Computed values

## stannite Cu2CdSiTe4 [I-42m], +2.4% biaxial strain in the (110) plane, other dimensions held
r²SCAN results
calculated smallest direct gap: 0.501 eV